Computed values

According to ωB97X-D3(BJ), gaseous W(C2H4)(CO)5⁻ (doublet, anion of: pentacarbonyl(ethylene)tungsten) (remark: the ion is at best metastable) has a shortest W-C distance (center to ligand) of 2.016 Å, a longest W-C distance (center to ligand) of 2.317 Å, a smallest C-W-C angle of 67 degrees, a largest C-W-C angle of 172 degrees, a smallest C-W-C2H4 angle of 86 degrees and a largest C-W-C2H4 angle of 177 degrees.
According to PBE0-D3(BJ), gaseous WCp2H2 has a shortest W-C distance (centre to ligand) of 2.216 Å, a longest W-C distance (centre to ligand) of 2.330 Å, a W-H distance (centre to ligand) of 1.693 Å, an intrinsic atomic orbital charge on the central W of 0.70 e and a Bader charge on the central W of 1.53 e.
At the ωB97X-D3(BJ) level, gaseous W(CO)5(PH3)⁻ (doublet, anion of: pentacarbonyl(phosphine)tungsten) (remark: the ion is at best metastable) shows a shortest W-C distance (center to ligand) of 1.982 Å, a longest W-C distance (center to ligand) of 2.046 Å, a W-P distance of 2.608 Å, a smallest C-W-C angle of 90 degrees, a largest C-W-C angle of 178 degrees and a smallest C-W-P angle of 88 degrees.
According to PBE0-D3(BJ), gaseous W(C2H4)(CO)5 has a shortest W-C distance (centre to ligand) of 2.001 Å, a longest W-C distance (centre to ligand) of 2.394 Å, an intrinsic atomic orbital charge on the central W of 0.28 e and a Bader charge on the central W of 1.52 e.